Calculated properties

Formula; Space group; Case; Method; Remark; Minimum interatomic distance r_min for B-B pairs [Å]; d_min(B–Al) [Å]; d_min(B–Ni) [Å]; Minimum interatomic distance r_min for Al-Al pairs [Å]; d_min(Al–Ni) [Å]; Minimum interatomic distance r_min for Ni-Ni pairs [Å]
NiAl; Pm-3m; randomly placed B atoms on Al sites, 2.8 per 100 lattice sites, or 6% of the Al sites; GGA-PBEsol; many defects may have changed form on relaxing; 3.24; 2.43; 2.00; 2.69; 2.29; 2.48